rhombohedral Lu$_4$IrAuAg$_2$ (R-3m, no. 166), -1.2% uniaxial deformation along [0001]; revPBE; cell volume per atom 22 Å³/atom